DFT results

Q: What does HISS give for monoclinic Ge5C (P21, monoclinic) (+4.5% uniaxial strain along [010], other dimensions held) (remark: doubtful: it relaxed to a cell whose proportions differ from the given one's by over 8%)?
A: The energy relative to the unstrained structure is 11.70 meV per atom and the uniaxial stress (tension positive) is 4.894 GPa.

Task: estimate the PBEsol result for monoclinic FeV2NbTi2 (C2/m, monoclinic) (-3% biaxial strain in the (100) plane).
Answer: energy relative to the unstrained structure 23.10 meV per atom and half-trace of the in-plane stress tensor (compression negative) -8.508 GPa

Task: estimate the PBEsol result for tetragonal ordered Mg0.75Zn0.25O (P4/nmm, tetragonal) (-2.25% biaxial strain in the (001) plane, other dimensions held).
Answer: energy relative to the unstrained structure 13.20 meV per atom and half-trace of the in-plane stress tensor (compression negative) -10.29 GPa

Task: estimate the LDA result for trigonal ZrSSe (P3m1, trigonal) (+2% biaxial strain in the (0001) plane).
Answer: energy relative to the unstrained structure 7.475 meV per atom and half-trace of the in-plane stress tensor (compression negative) 2.855 GPa

Task: estimate the PET-OMAD-S (machine-learned potential) result for In4AlP4Sb (Imm2) (-0.75% uniaxial strain along [010]).
Answer: energy relative to the unstrained structure 0.297 meV per atom and uniaxial stress (tension positive) -0.506 GPa

Task: estimate the PET-MAD-S 1.6 (machine-learned potential) result for Ge3Si2C (I-4m2) (+1% biaxial strain in the (001) plane, other dimensions held).
Answer: energy relative to the unstrained structure 2.477 meV per atom and half-trace of the in-plane stress tensor (compression negative) 2.158 GPa

Q: What does r2SCAN give for trigonal AlIn2P2As (P3m1, trigonal) (-3% biaxial strain in the (0001) plane)?
A: The energy relative to the unstrained structure is 22.61 meV per atom and the half-trace of the in-plane stress tensor (compression negative) is -5.051 GPa.

Task: estimate the LDA result for rhombohedral magnesium cyanamide (R-3m, rhombohedral) (+1.5% biaxial strain in the (0001) plane).
Answer: energy relative to the unstrained structure 2.135 meV per atom and half-trace of the in-plane stress tensor (compression negative) 2.693 GPa

Q: What does r2SCAN give for delafossite YCuO2 (R-3m) (+1.5% shear strain between [11-20] and [1-100])?
A: The energy relative to the unstrained structure is 0.689 meV per atom and the tangential stress is 0.920 GPa.

Task: estimate the SCAN+rVV10 result for beta-vanadium pentoxide (-1.2% biaxial strain in the (001) plane).
Answer: energy relative to the unstrained structure 2.630 meV per atom and half-trace of the in-plane stress tensor (compression negative) -3.737 GPa

Q: What does PBEsol give for tetragonal silicon disulfide (-0.5% uniaxial strain along [100])?
A: The energy relative to the unstrained structure is 0.056 meV per atom and the uniaxial stress (tension positive) is -0.159 GPa.

Q: What does GFN1-xTB (tight binding) give for monoclinic Al3GaP3Sb (Cm, monoclinic) (-3% uniaxial strain along [010], other dimensions held)?
A: The energy relative to the unstrained structure is 8.113 meV per atom and the uniaxial stress (tension positive) is -3.987 GPa.

Q: What does PET-OMAD-S (machine-learned potential) give for trigonal barium disilicide (P-3m1, trigonal) (-0.75% biaxial strain in the (0001) plane)?
A: The energy relative to the unstrained structure is 0.955 meV per atom and the half-trace of the in-plane stress tensor (compression negative) is -0.827 GPa.

Q: What does LDA give for antiperovskite SnSr3O (Pm-3m, cubic) (-2.4% biaxial strain in the (001) plane)?
A: The energy relative to the unstrained structure is 12.37 meV per atom and the half-trace of the in-plane stress tensor (compression negative) is -3.360 GPa.

Task: estimate the r²SCAN+D4 result for AlB2P2As (I-4m2) (+1.5% biaxial strain in the (100) plane).
Answer: energy relative to the unstrained structure 6.468 meV per atom and half-trace of the in-plane stress tensor (compression negative) 4.590 GPa

Q: What does r2SCAN give for tetragonal Sn3HfO8 (P-4m2, tetragonal) (-1.5% uniaxial strain along [001])?
A: The energy relative to the unstrained structure is 1.406 meV per atom and the uniaxial stress (tension positive) is -2.171 GPa.